Calculated properties

Task: estimate the DFT-r2SCAN result for an interstitial titanium atom in monoclinic hafnium(IV) oxide (P2₁/c) (charge +4) (remark: such values missed their lab check).
Answer: initial-state O 1s core-level binding energy shift relative to the pristine crystal for an atom 4.4 Å from the defect center 1.23 eV

Task: estimate the DFT-r2SCAN result for an interstitial carbon atom in alpha-quartz silicon(IV) oxide (P3₂21) (charge -2) (remark: such values missed their lab check).
Answer: initial-state O 1s core-level binding energy shift relative to the pristine crystal for an atom 0.7 Å from the defect center -3.56 eV, initial-state O 1s core-level binding energy shift relative to the pristine crystal for an atom 2.7 Å from the defect center -2.44 eV, initial-state O 1s ΔBE referenced to the defect-free host (1 atom, distance to defect center 2.8 Å, algebraic minimum over 2 nonequivalent sites at that distance) -2.52 eV, O 1s BE(defective) − BE(pristine), initial state only, single atom, higher-valued of 2 kinds of site at 2.8 Å from the defect centre -1.95 eV, initial-state O 1s ΔBE referenced to the defect-free host (1 atom, distance to defect center 3.0 Å, algebraic minimum over 2 nonequivalent sites at that distance) -2.45 eV and O 1s BE(defective) − BE(pristine), initial state only, single atom, higher-valued of 2 kinds of site at 3.0 Å from the defect centre -2.12 eV

Q: What does DFT-r2SCAN give for Ga on Al's site next to a vacancy of O in α-Al2O3 (R-3c) (charge 0) (remark: such values missed their lab check)?
A: The O 1s BE(defective) − BE(pristine), initial state only, single atom, higher-valued of 2 kinds of site at 3.1 Å from the defect centre is 0.39 eV, the initial-state O 1s core-level binding energy shift relative to the pristine crystal for an atom 3.2 Å from the defect center is -0.89 eV and the initial-state O 1s core-level binding energy shift relative to the pristine crystal for an atom 3.4 Å from the defect center is 0.13 eV.